Simulation summary

an interstitial N2 molecule in amorphous In-Ga oxide (In:Ga = 1:1), at a site beside a void where it rests at charge 0 as an N2 molecule, with N bonded to In at 2.44 Å, and N bonded to In at 2.47 Å, Fermi level at the conduction band minimum, against N2 gas; HISS (remark: a learned potential made the glass; not checked against measurements; without dispersion; one site in one model; includes a lasting rearrangement of the glass); formation energy of the defect in the 0 charge state 2.28 eV
abstraction saddle point of the gas-phase reaction MoO₂Br₂ + CH₃ → MoO₂Br + CH₃Br, on the doublet potential energy surface; ωB97X-D3(BJ); length of the Mo-Br bond being cleaved 2.39 angstrom; Mo-Br Mayer bond order (breaking bond) 0.98; d(C–Br) of the forming bond 2.43 angstrom; C–Br Mayer bond order (forming bond) 0.38
tetragonal ReGa₃ [P4₂/mnm, tetragonal], relaxed using the r2SCAN functional; LAK; product of bulk resistivity and electron mean free path for current along a, with constant mean free path 33.0 ×10⁻¹⁶ Ω m²; (ρ₀λ)_c, constant mean free path 28.9 ×10⁻¹⁶ Ω m²; ρ0λ from the directionally averaged conductivity in the constant-mean-free-path approximation 31.5 ×10⁻¹⁶ Ω m²
gas-phase dissociation RuCpEt(CO)⁺ → RuCpEt⁺ + CO; ωB97M-V//ωB97X-D3(BJ) (remark: not checked against measurements); D(0 K) 1.53 eV